Calculated properties

CsCdInP2 (C2/m) | r2SCAN | orientationally averaged effective hole mass (harmonic average) 0.790 m_0
MgCd7Se6Te2 (C2) | r2SCAN | lattice constant a 13.89 Å | b 6.215 Å | length of lattice vector c 12.41 Å
chalcopyrite silver gallium sulfide (I-42d) | RS-DDH | computed max. energy gap near EF 2.348 eV | computed HOMO-LUMO energy gap ΔEHL 2.348 eV [expt.: band gap = 2.56 eV]
Cs6TaNbPo8 (P-43m) | r2SCAN | mean atomic volume 52 Å³/atom
Sr-Pd-In-Sn compound SrPd2InSn (P4/nmm), (100) surface plane, 9.3 Å thick film | vdW-DF-C09 | WF 3.5 eV
CaYPt4In2 (P-6m2), (11-20) surface, 11.3 Å film | HSE06 | computed band gap Eg 0.0 eV
strontium calcium uranium oxide SrCaU2O8 (P2/m), neutral point defect V_U (site 1 of 2), 24-site supercell | HSE06 | computed HOMO-LUMO energy gap ΔEHL 3.014 eV | M_tot per cell 2 μ_B | maximum spin magnetic moment on a single atom 0.870 μ_B
titanium niobium carbide Ti2Nb2C3 (P-1), neutral point defect Nb_Ti, 28-site supercell | PBEsol | DOS within ~0.4 eV of EF 0.384 states/eV per atom
Mg2AgAlS4 (I-42m) | vdW-DF3-opt2 (remark: doubtful: it includes the strain energy of another functional's geometry) | enthalpy of formation -1.2 eV atom⁻¹
Au5Sn (R32), Re substituting for Au (next to 10 Au and 2 Sn), 1 in 20 | PET-OMAD-S (machine-learned potential) | ΔE_sub 2.3 eV
yttrium scandium indium nitride YSc2InN (P4/mmm), neutral point defect Y_Sc, 30-site supercell | optB88-vdW | DOS within ~0.4 eV of EF 0.479 states/eV per atom
Ge2Si9C (Cm), neutral point defect V_Si (site 2 of 5), vs. pure elements, 48 atoms/cell | r²SCAN+rVV10 (remark: doubtful) | E_f 2.5 eV